Calculated properties

When Sc3MgRu2 (space group P4/mmm) is calculated with r2SCAN, quasi-harmonic to first order, the thermal expansion along c at 300 K by r2SCAN is 15.0 10⁻⁶/K. When ZnAlAsSe (space group R3m) (temperature: 300, carriers: electrons, doping: 19) is calculated with DFT (r2SCAN), the mobility of electrons at 300 K by AMSET along the second-best axis is 612 cm²/(V s), the share of polar phonons in the pure crystal's scattering of electrons at 300 K is 97 %, the rate at which polar phonons scatter electrons in the pure crystal at 300 K is 17.9 per ps, the mobility with 10¹⁹ electrons per cm³ at 300 K by AMSET is 415 cm²/(V s), the conductivity with 10¹⁹ electrons per cm³ at 300 K by AMSET is 665 S/cm and the peak power factor with electrons at 300 K by AMSET along the best axis is 7.9 μW/(cm K²). When Mg2SnSe4 (space group Pnma) is calculated with hybrid DFT (HSE06), the computed least direct gap is 2.37 eV. We ran r2SCAN (on a learned potential's structures, which DFT didn't relax again where its forces were small, with any size correction from that potential's own relaxations) on Ba2TiO4 (space group I4/mmm) and found that its migration barrier for O by vacancies along the easiest path is 0.54 eV. We ran DFT (r2SCAN) on a (131) slab of naldrettite (Pd2Sb) and found that its surface energy is 0.92 J/m². We ran r2SCAN+rVV10 on Sr3CdO4 (space group Cmmm) and found that its density is 5.75 g/cm³, its energy above competing phases is 30 meV/atom and its cohesive energy is 4.90 eV/atom. We ran DFT (r2SCAN) on the In3PTe3(110) surface (space group Pmn21) and found that its ionization energy is 5.65 eV. We ran DFT (r2SCAN) on ScNi4P3 (space group P4/mmm) and found that its magnetic moment is 0.00 μB per atom. We ran DFT (r2SCAN) on the Ir3Ge(101) surface (space group I4/mcm) (remark: on (101), next to Ir) and found that its barrier to splitting adsorbed H2O in r2SCAN is 0.79 eV, its barrier to splitting gaseous H2O in r2SCAN is 0.24 eV, its energy of H2O's fragments side by side in r2SCAN is -0.43 eV and its transition-state energy for splitting H2O in r2SCAN is 0.242 eV. When Mg2Sn3O8 (space group P63mc) is calculated with DFT (r2SCAN), the volume is 12.1 Å³ per atom. We ran HSE06 with independent particles, at long wavelengths on MgGa2GeN4 (space group Pmn21) (wavelength: 589) and found that its long-wave refractive index by independent particles on HSE06's bands is 2.12 and its long-wave birefringence by independent particles on HSE06's bands is 0.018. When zinc at an interstitial site (Zn_i) in BaBi2O4 (space group C2/m) is calculated with the study of a defect (r2SCAN+rVV10, against HSE06's band edges), the defect's formation energy in mid-gap, under the growth that favours it is 0.72 eV and the interstitial's formation energy in mid-gap, from its element is -0.32 eV. When LiNiFeO4 (space group P-1) is calculated with DFT (r2SCAN), the density is 4.55 g/cm³, the energy above competing phases is 34 meV/atom and the cohesive energy is 4.68 eV/atom. When the TaMoB(150) surface (space group Cmcm) is calculated with DFT (r2SCAN), the work function is 4.65 eV. We ran r2SCAN+rVV10 on MnPd6Bi (space group P4/mmm) and found that its bulk modulus is 161 GPa. When LaZn3As3 (space group Pnma) is calculated with r2SCAN+rVV10, the shear modulus is 41 GPa and the Young's modulus is 104 GPa. When Ti3Re2In (space group P4/mmm) is calculated with DFT (r2SCAN), the magnetic moment is 0.00 μB per atom. When CrP3O9 (space group P21/c) is calculated with r2SCAN+U, the formation energy is -2.43 eV per atom. When ZrPd6Bi (space group Fm-3m) is calculated with DFT (r2SCAN), the bulk modulus is 163 GPa. We ran DFT (r2SCAN) on SrMg9Au2 (space group I41/amd) and found that its volume is 22.7 Å³ per atom. When MgNiO2 (space group P4/mmm) is calculated with hybrid DFT (HSE06), the magnetic moment is 0.00 μB per atom. We ran r2SCAN+rVV10 on C5N4 (space group R3c) and found that its depth of the self-trapped hole's level is 3.41 eV and its hole self-trapping energy is 1.238 eV. When a neutral Ag vacancy in AgSbS (space group Pnma) is calculated with DFT (r2SCAN), the change of the net moment by a vacancy is 0.00 μB. When Tl4Au6Se5 (space group P-62c) is calculated with DFT (r2SCAN), the magnetic moment is 0.00 μB per atom. When monoclinic GdNbO4 is calculated with r2SCAN (on a learned potential's structures, which DFT didn't relax again where its forces were small, with any size correction from that potential's own relaxations) (remark: here with no correction for the supercell's size), the migration barrier for O by vacancies along the easiest path is 0.65 eV. When ScNbRu2 (space group Fm-3m) is calculated with r2SCAN+rVV10, the bulk modulus is 213 GPa. We ran DFT (r2SCAN) on the WBe12(310) surface (space group I4/mmm) and found that its surface energy is 2.54 J/m². When Ti4NiAg (space group P4/mmm) is calculated with DFT (r2SCAN), the shear modulus is 56 GPa and the Young's modulus is 146 GPa. We ran hybrid DFT (HSE06) on Ba3ZnO4 (space group R-3c) and found that its formation energy is -2.31 eV per atom. When WRu7 (space group Fm-3m) is calculated with DFT (r2SCAN), the shear modulus is 170 GPa and the Young's modulus is 436 GPa. When Tl2S5 (space group P212121) is calculated with the study of doping limits (r2SCAN+rVV10, against HSE06's band edges), the p-type doping limit above the valence-band top is 0.15 eV. We ran the study of a defect (r2SCAN, against HSE06's band edges) on Zn on B's site in BN (space group F-43m) and found that its defect's formation energy in mid-gap, under the growth that favours it is 4.39 eV.